First-principles data

crystal, symmetry, system, method, theoretical band-gap energy [eV]
GaI5Na4 (110), "C2/m, no. 12", t_film = 8.6 Å, PBEsol, 2.9